Simulation summary

Crystal & System & Functional & Remark & Result \\
\hline
the gas-phase reaction Ru(C2H5)Cp(CO)2 + Si(NH2)4 → Ru(C2H5)(NH2)(CO)2 + Si(NH2)3(cyclo[CHCHCHCHCH]) & second reactant: a molecular model of an amino group; surface modeled: silicon nitride & r2SCAN-D4//ωB97X-D3(BJ) & not checked against measurements & ΔH_r(T = 298 K) 233.0 kJ mol⁻¹ \\
gas-phase ligand exchange Ti(N(CH3)2)3Cp + Zn(C2H5)2 → Ti(N(CH3)2)2(C2H5)Cp + Zn(N(CH3)2)(C2H5) & - & PBE0-D3(BJ)//ωB97X-D3(BJ) & not checked against measurements & ΔH_r(T = 298 K) 56.3 kJ mol⁻¹ \\
gas-phase ligand-exchange reaction MoBr4 + SiH2I2 → MoBr3I + SiH2BrI & - & ωB97M-V//ωB97X-D3(BJ) & not checked against measurements & ΔH_r(T = 298 K) -9.1 kJ mol⁻¹; Gibbs free energy change for the reaction at 100 °C and 1 bar -14.8 kJ mol⁻¹; Gibbs free energy change for the reaction at 200 °C and 1 bar -16.4 kJ mol⁻¹; Gibbs free energy change for the reaction at 300 °C and 1 bar -17.9 kJ mol⁻¹; Gibbs free energy change for the reaction at 400 °C and 1 bar -19.5 kJ mol⁻¹ \\
reaction of Hf(CH3O)3F with CH3OH to form Hf(CH3O)4 and HF in the gas phase & - & ωB97M-V//ωB97X-D3(BJ) & this method missed its lab check on transition metals' reaction enthalpies & ΔH_r(T = 298 K) 48.6 kJ mol⁻¹; Gibbs free energy change for the reaction at 100 °C and 1 bar 58.1 kJ mol⁻¹; Gibbs free energy change for the reaction at 200 °C and 1 bar 61.7 kJ mol⁻¹; Gibbs free energy change for the reaction at 300 °C and 1 bar 65.3 kJ mol⁻¹; Gibbs free energy change for the reaction at 400 °C and 1 bar 69.0 kJ mol⁻¹ \\
gas-phase ligand exchange Ir(CH2CHCHCH2)Cp + AlCl3 → Ir(CH2CHCHCH2)Cl + AlCpCl2 & - & CCSD(T)//ωB97X-D3(BJ) & not checked against measurements & ΔH_r(T = 298 K) 182.3 kJ mol⁻¹ \\
gas-phase protolysis MoH2(EtCp)2 + CH3OH → MoH2(CH3O)(EtCp) + EtCpH & EtCpH: 1-ethylcyclopentadiene & r2SCAN-D4//ωB97X-D3(BJ) & the same calculation in ωB97M-V missed its lab check on transition metals' reaction enthalpies & ΔH_r(T = 298 K) 128.6 kJ mol⁻¹ \\
reaction of WO(CH3O)3Cl with CH3OH to form WO(CH3O)4 and HCl in the gas phase & - & r2SCAN-D4//ωB97X-D3(BJ) & the same calculation in ωB97M-V missed its lab check on transition metals' reaction enthalpies & ΔH_r(T = 298 K) 20.7 kJ mol⁻¹ \\
the gas-phase protolysis Ru(C2H5)Cp(CO)2 + CH3CH2OH → Ru(CH3CH2O)Cp(CO)2 + C2H6 & - & ωB97M-V//ωB97X-D3(BJ) & this method missed its lab check on transition metals' reaction enthalpies & ΔH_r(T = 298 K) 8.7 kJ mol⁻¹; Gibbs free energy change for the reaction at 100 °C and 1 bar 16.9 kJ mol⁻¹; Gibbs free energy change for the reaction at 200 °C and 1 bar 19.7 kJ mol⁻¹; Gibbs free energy change for the reaction at 300 °C and 1 bar 22.6 kJ mol⁻¹; Gibbs free energy change for the reaction at 400 °C and 1 bar 25.7 kJ mol⁻¹ \\